First-principles data

With r²SCAN, we obtain for a metal with a share of the trapped electrons at an O vacancy holding one H (charge -1; with two electrons trapped on metals) in a-InGaZnO4 model prepared by cooling at 270 K/ps (remark: such values missed their lab check; a learned potential made the glass; most sites may ionize in a larger cell; some sites include a lasting rearrangement of the glass; most sites are probably less stable than at charge +1) an average absolute value of e²qQ/h (C_Q) for ⁷¹Ga at 7 such sites occupied by gallium of 17.3 MHz, a ⁷¹Ga nuclear quadrupole coupling constant C_Q (smallest absolute value, 7 sites with Ga in that position) of 6.4 MHz, an upper end of the range of unsigned ⁷¹Ga quadrupole couplings C_Q at 7 such gallium sites of 23.0 MHz and a ⁷¹Ga NMR C_Q magnitude spread (1σ, 7 sites where that atom is Ga) of 5.4 MHz.

Calculations on the metal atom (of those within 4 Å) whose 1s level changes most at an O vacancy (charge +2) in amorphous In-Ga-Zn oxide (In:Ga:Zn = 1:3:2) with HSE06 on r2SCAN geometries (remark: such values missed their lab check; a learned potential made the glass; some sites include a lasting rearrangement of the glass) yield an average absolute value of e²qQ/h (C_Q) for ⁷¹Ga at 14 such sites occupied by gallium of 29.4 MHz, a ⁷¹Ga nuclear quadrupole coupling constant C_Q (smallest absolute value, 14 sites with Ga in that position) of 7.7 MHz, an upper end of the range of unsigned ⁷¹Ga quadrupole couplings C_Q at 14 such gallium sites of 65.6 MHz and a ⁷¹Ga NMR C_Q magnitude spread (1σ, 14 sites where that atom is Ga) of 15.6 MHz.

With LAK on r2SCAN geometries, we obtain for the metal atom (of those within 4 Å) whose 1s level changes most at interstitial H (charge +1) in amorphous gallium zinc oxide with an atomic Ga:Zn ratio of 1:1 (remark: such values missed their lab check; a learned potential made the glass; some sites include a lasting rearrangement of the glass) an upper end of the range of unsigned ⁷¹Ga quadrupole couplings C_Q at 18 such gallium sites of 28.4 MHz, a ⁷¹Ga NMR C_Q magnitude spread (1σ, 18 sites where that atom is Ga) of 7.0 MHz, a mean absolute ⁷¹Ga quadrupolar coupling constant C_Q for the 14 GaO_4 sites of 15.1 MHz and a mean absolute ⁷¹Ga quadrupolar coupling constant C_Q for the 4 GaO_5 sites of 20.1 MHz.

With HSE06 on r2SCAN geometries, we obtain for the metal atom (of those within 4 Å) whose 1s level changes most at interstitial H (charge +1) in amorphous gallium zinc oxide with an atomic Ga:Zn ratio of 2:1 (remark: such values missed their lab check; a learned potential made the glass; some sites include a lasting rearrangement of the glass) an upper end of the range of unsigned ⁷¹Ga quadrupole couplings C_Q at 19 such gallium sites of 33.6 MHz, a ⁷¹Ga NMR C_Q magnitude spread (1σ, 19 sites where that atom is Ga) of 6.6 MHz, a mean absolute ⁷¹Ga quadrupolar coupling constant C_Q for the 14 GaO_4 sites of 19.0 MHz and a mean absolute ⁷¹Ga quadrupolar coupling constant C_Q for the 4 GaO_5 sites of 18.8 MHz.

Calculations on the nearest metal to an H on metal at an O vacancy holding one H (charge -1; with two electrons trapped on metals) in a-InGaZnO (In:Ga:Zn = 2:3:1) with HSE06 on r2SCAN geometries (remark: such values missed their lab check; a learned potential made the glass; most sites may ionize in a larger cell; some sites aren't minima in HSE06; some sites include a lasting rearrangement of the glass; most sites are probably less stable than at charge +1) yield an average absolute value of e²qQ/h (C_Q) for ⁷¹Ga at 21 such sites occupied by gallium of 22.3 MHz, a ⁷¹Ga nuclear quadrupole coupling constant C_Q (smallest absolute value, 21 sites with Ga in that position) of 7.6 MHz, an upper end of the range of unsigned ⁷¹Ga quadrupole couplings C_Q at 21 such gallium sites of 38.8 MHz, a ⁷¹Ga NMR C_Q magnitude spread (1σ, 21 sites where that atom is Ga) of 8.6 MHz, an average absolute ⁷¹Ga C_Q of the 11 Ga sites with 3 O bonds and 1 H bonds of 25.5 MHz and an average absolute ⁷¹Ga C_Q of the 10 Ga sites with 4 O bonds and 1 H bonds of 18.7 MHz.